DFT results

crystal & symmetry & system & theory & remark & result \\
\hline
Ba3Ge3Pb2SbSr3 & C2 & (010) in-plane biaxial strain of -1% & r²SCAN & - & unit-cell parameter a 10.21 angstrom; unit cell dimension b 12.34 angstrom; unit-cell parameter c 6.703 angstrom; calculated density 5.749 g/cc; average nearest-neighbor distance 3.150 angstrom; d_min(Ge–first shell) 2.871 angstrom \\
Cl6LiNaPb2 & R3 & - & SevenNet-l3i5 (machine-learned potential) & - & bulk modulus 19 GPa \\
In2Ni5 & Cccm & - & r2SCAN+rVV10 & - & N(E) within ~0.4 eV of EF 0.927 states/eV per atom \\
MoPt4Rh3 & I4/mmm & - & r²SCAN & - & calculated density 16.71 g/cc; average nearest-neighbor distance 2.726 angstrom; unit-cell parameter a 3.885 angstrom; unit-cell parameter c 15.60 angstrom; average of the 12 shortest interatomic distances from the Rh site 2.758 angstrom \\
CuHf5Mn4 & P4/mmm & uniaxial strain ∥ [110]: +1.2% & HSEsol & - & theoretical band gap Eg 0.00 eV \\
SrCaSn4 & P2/m & - & r²SCAN & doubtful & N(E) within ~0.2 eV of EF 0.104 states/eV per atom \\
MnNi10 & C2/m & uniaxial strain ∥ [010]: +2.4% & SevenNet-0 (machine-learned potential) & - & strain energy 2.692 meV atom⁻¹; σ (uniaxial, tension positive) 3.400 GPa \\
C8H4P2 & P21/c & - & r2SCAN+D3(BJ) & doubtful: it relaxed to a cell whose proportions differ from the given one's by over 8% & average electron effective mass 1.33 m_0 \\